[r2SCAN+rVV10] AlN(10-10), with one OH on each top Al and one H on each top N, band of the N-H stretch of weakly hydrogen-bonded NH bonded to three Al (2 modes per cell) at the reacting site before the step O-H* + MoO2Cl2 → O-MoO2Cl* + HCl, 0.9 nm² cell (remark: rough for a hydrogen-bonded group): anharmonic frequency (Morse estimate) = 3170 1/cm
[r2SCAN ΔSCF on r2SCAN+rVV10 geometries] bare (110)-oriented tungsten surface, surface W atom (bonded to 10 W, and to I of the adsorbate; level with the adsorbate-free surface's top heavy atom; one of 6 alike) beside reacted TiI4 (split into I3Ti (on W) and I (on W)), adsorbed at an areal density of 0.88/nm² (remark: its lab check passed, but had no case like this; other products may be lower): W 4f7/2 binding energy (referenced to the Fermi level, calibrated to one measured line) = 31.17 eV, binding energy offset of the tungsten 4f7/2 photoemission peak from the substrate's own peak = -0.22 eV, initial-state contribution to the W 4f7/2 core-level shift relative to the substrate peak = -0.06 eV, final-state contribution to the W 4f7/2 core-level shift relative to the substrate peak = -0.16 eV
[harmonic transition-state theory on RPBE//rev-vdW-DF2] the reaction CH3NC(CH2)NCH2* → CH3NC(CH2)N* + CH2* on Al/Cu-terminated η2-CuAl(001) (axes b < c < a): log10 k_fwd (s⁻¹) at 200 °C = -2.0, log10 k_fwd (s⁻¹) at 300 °C = 0.7, log10 k_fwd (s⁻¹) at 400 °C = 2.7, lg(k_rev/s⁻¹) at 300 °C, site-normalised, unit coverages = -7.1
[HSE06 ΔSCF on r2SCAN geometries] amorphous In-Ga-O with In:Ga = 1:5, O atom (neighbours Ga at 1.85 Å (which has 4 O), Ga at 1.91 Å (5 O), In at 2.10 Å (5 O); 3.71 Å from the defect) at an O vacancy holding one H (charge -1; as H on metal; the missing O was bonded to 1 In and 2 Ga; nearest metals Ga at 1.7 Å, In at 1.8 Å, Ga at 2.2 Å, Ga at 3.2 Å and Ga at 3.3 Å) (remark: not checked against measurements; a learned potential made the glass; metals trap two of the electrons, and in HSE06 such forms are almost never as stable as charge +1; without the cell's charged background, about 0.2 eV higher per unit of positive charge): core-electron binding energy shift ΔCEBE of O 1s from the O mean in the defect-free film = -0.20 eV
[rev-vdW-DF2] reaction Ni(iPr-dad)2* → Ni(CH3CH(CH2)NCHCHNCH(CH3)CH3)(iPr-dad)* + H* on Al-terminated NiAl(100), iPr-dad: 1,4-diisopropyl-1,4-diazabutadiene (remark: this method missed its lab check): transition-state energy relative to the adsorbed reactant = 1.15 eV, E_TS relative to the gas-phase reactant = -1.49 eV
[HSE06 ΔSCF on r2SCAN+rVV10 geometries] hydroxylated wurtzite ZnO(0001) with a bridging OH density of 5.6 × 10¹⁴ cm⁻², Si atom (in C4H13N2Si; bonded to H and 2 N, and to O of the surface) of the adsorbed product of the step O-H* + SiH(NMe2)3 → O-SiH(NMe2)2* + HNMe2, adsorbed at an areal density of 0.92/nm² (remark: not checked against measurements; the slab has an unscreened polarization field; the product may have lower forms): core-level Si 2p3/2 binding-energy shift relative to Si bonded to H and 3 N in gaseous SiH(NMe2)3 = -1.52 eV
[HSE06] interstitial Ga near the interface of amorphous Al2O3 on amorphous InGaZn4O7, 0.2 Å into the amorphous Al2O3 from interface 1, bonded to 4 O at charge +3, bonded to 3 O + 2 Zn at charge +1 (remark: one site in one model; a metastable level; this method missed its lab check): (+2/+1) charge transition level above the a-InGaZn4O7 VBM = 2.00 eV, E_C − E_t (+2/+1, a-InGaZn4O7) = 0.48 eV, (+2/+1) charge transition level above the a-Al2O3 VBM = 1.86 eV, E_C − E_t (+2/+1, a-Al2O3) = 3.58 eV
[r2SCAN] amorphous phase of In-Ga-Zn-O with 1:4:1 cation stoichiometry, Ga atom (bonded to 4 O; 3.56 Å from the defect) at interstitial H (charge +1; as a hydroxyl; nearest metals Ga at 2.4 Å, Ga at 2.6 Å, In at 2.6 Å, Zn at 2.8 Å and In at 3.3 Å) (remark: not checked against measurements; a learned potential made the glass; includes a lasting rearrangement of the glass; without the cell's charged background, about 0.2 eV higher per unit of positive charge; with the core hole its sign may differ): Ga 1s binding energy shift in the initial-state approximation, relative to the Ga mean in the pristine film = -0.44 eV, initial-state Ga 1s core-level binding energy shift relative to the same atom in the defect-free structure = -0.13 eV
[DD-PBE0 on HSE06 geometries] cubic Y2O3 (Ia-3), hydrogen–zirconium defect pair (H(i)–Zr(Y)), charge -1, spin 1/2, on the Y site with 6 O at a mean 2.28 Å, about C1 symmetry, nucleus: Y with 6 O at 2.25 to 2.35 Å, 3.78 Å from the atom with the most spin: integrated spin magnetization in the atom's Voronoi volume = 0.063 electrons
[r2SCAN] GaP, phosphorus–gallium divacancy (V(P)–V(Ga)), net charge -2 e: q_Bader(Ga) averaged over 4 atoms 4.0 Å from the defect center = 0.77 e, net Bader charge of one gallium atom located 4.7 Å from the centre of the defect = 0.78 e, q_Bader(Ga) averaged over 2 atoms 4.8 Å from the defect center = 0.78 e
[r2SCAN] amorphous In-Zn-O with In:Zn = 1:1, O atom (bonded to 4 In; 3.80 Å from the defect) at interstitial H (charge +1; as a hydroxyl; nearest metals Zn at 2.5 Å, In at 2.6 Å, In at 2.6 Å, In at 2.7 Å and In at 3.1 Å) (remark: not checked against measurements; a learned potential made the glass; includes a lasting rearrangement of the glass; without the cell's charged background, about 0.2 eV higher per unit of positive charge; with the core hole its sign may differ): O 1s binding energy shift in the initial-state approximation, relative to the O mean in the pristine film = -0.07 eV, initial-state O 1s core-level binding energy shift relative to the same atom in the defect-free structure = -0.27 eV
[r2SCAN] amorphous Ga2O3, O atom (bonded to 3 Ga; 2.67 Å from the defect) at an O vacancy holding one H (charge +1; as H on metal; the missing O was bonded to 3 Ga; nearest metals Ga at 1.8 Å, Ga at 2.2 Å, Ga at 2.3 Å, Ga at 3.1 Å and Ga at 3.6 Å) (remark: such values missed their lab check; a learned potential made the glass): C_Q (e²qQ/h) of ¹⁷O = 5.74 MHz, EFG asymmetry parameter η = 0.12